| Compound | Space group | Theory | Lowest q = 0 optical phonon frequency ν_opt (minus sign if imaginary) [cm^-1] |
|---|---|---|---|
| TaAg8 | I4/mmm | SevenNet-0 (machine-learned potential) | 76.22 |
| Ti5Ru4Al | P4/mmm | GGA-PBEsol | 73.28 |
| B4P3As | P3m1 | GFN1-xTB (tight binding) | 124.1 |
| Li4SnSiS6 | Cm | PET-OMat-S (machine-learned potential) | 70.17 |